Computed values

| formula | space group | theory | remark | result |
|---|---|---|---|---|
| LiY2AuO2Te2 | P-4m2 | DFT (PBEsol) | doubtful | harmonic average of the effective mass of holes over crystal directions 0.360 m0 |
| AlPS₄ | I4̄ | DFT (PBEsol) | - | harmonic average of the effective mass of holes over crystal directions 0.884 m0; VRH shear modulus G 16.35 GPa; Young's modulus (Voigt–Reuss–Hill average) 40.05 GPa; C11 45.75 GPa; C12 1.02 GPa |
| BaCa₂Bi₂ | P3̄m1 | HLE17 | - | harmonic average of the effective mass of holes over crystal directions 0.548 m0 |
| Li6Cl2I3Br | P1 | PBEsol+D3 | doubtful | harmonic average of the effective mass of holes over crystal directions 1.189 m0 |
| CsRbHOCl | P1 | HISS | doubtful | harmonic average of the effective mass of holes over crystal directions 2.004 m0 |
| Ca₃MgC₈ | Immm | DFT (PBEsol) | doubtful | harmonic average of the effective mass of holes over crystal directions 1.335 m0 |
| K₃Ag₃Bi₂ | R3̄m | r²SCAN+D3(BJ) | doubtful | harmonic average of the effective mass of holes over crystal directions 0.531 m0 |
| Cd₃SeSTe | C222₁ | DFT-LDA | - | harmonic average of the effective mass of holes over crystal directions 0.125 m0; VRH shear modulus G 16.22 GPa; Young's modulus (Voigt–Reuss–Hill average) 44.25 GPa; largest normal-mode wavenumber at the simulation cell's Brillouin-zone center 273.4 cm⁻¹; ν_H 0.364; polycrystalline longitudinal sound velocity 3.673 km s⁻¹ |
| KNaCdTe₂ | I4̄m2 | DFT (PBEsol) | - | harmonic average of the effective mass of holes over crystal directions 0.275 m0; VRH shear modulus G 4.90 GPa; Young's modulus (Voigt–Reuss–Hill average) 13.54 GPa; C11 39.41 GPa; C12 9.58 GPa |
| LaInCu2O4 | P-3m1 | mBEEF | doubtful | harmonic average of the effective mass of holes over crystal directions 3.978 m0 |
| AgMg₂InO₄ | I4̄2m | HISS | doubtful | harmonic average of the effective mass of holes over crystal directions 1.923 m0 |
| SnPb3SSe2Te | Pmm2 | mBJ | doubtful | harmonic average of the effective mass of holes over crystal directions 0.096 m0 |
| LiCa₂NS | P4/mmm | r2SCAN meta-GGA | doubtful | harmonic average of the effective mass of holes over crystal directions 0.512 m0 |
| ScAlO3 | R3c | r2SCAN meta-GGA | - | harmonic average of the effective mass of holes over crystal directions 1.140 m0 |
| LiYPdGe | F4̄3m | WC | - | harmonic average of the effective mass of holes over crystal directions 0.242 m0 |
| ZnSiN2 | R3m | TASK | - | harmonic average of the effective mass of holes over crystal directions 0.753 m0 |